Formula, Case, Method, Remark, Closest Cl–Ta contact distance to the surface [Å], Longest Cl–Ta bond length to the surface [Å], Vertical offset Δz from the highest non-H atom of the pre-adsorption surface [Å]
clean Ta(110), "Cl atom (bonded to 3 Ta of the surface) of reacted AlMe2Cl (split into C2H5Al (on Ta), H (on Ta) and Cl (on Ta)), adsorbed at an areal density of 0.81/nm²", r2SCAN+rVV10, other products may be lower, 2.54, 2.63, 1.9